Within r2SCAN on HSE06 geometries, a vacancy of Hf next to a vacancy of O in HfO2 (Pca21) (charge -3, spin 1/2, on the O site with 3 Hf at a mean 2.10 Å, about C1 symmetry, nucleus: O with 3 Hf at 2.05 to 2.16 Å, 2.11 Å from the atom with the most spin) (remark: the electron may be partly the host's own) is found to have a ¹⁷O quadrupole coupling constant of 2.19 MHz and a spin density integrated over the atom's Voronoi cell of 0.036 electrons.

A Ge_Si-C_Si pair in quartz (SiO2) (P3_221, #154) (charge +1, spin 1/2, about C1 symmetry, nucleus: O with 1 Si at 1.66 Å, with the most spin) was studied in r2SCAN on HSE06 geometries, where its ¹⁷O quadrupole coupling constant equals -15.4 MHz and its spin density integrated over the atom's Voronoi cell equals 0.902 electrons.

The As_Al defect in α-Al2O3 (R-3c, #167) (charge +1, spin 1/2, about C3 symmetry, nucleus: O with 3 Al at 1.89 to 2.02 Å and 1 As at 2.00 Å, 2.0 Å from the atom with the most spin, mean of 3 alike) was studied in HSE (remark: this charge is never the stable one; the sign means little, as η is near 1), where its ¹⁷O quadrupole coupling constant equals 3.18 MHz and its quadrupole asymmetry parameter equals 0.99.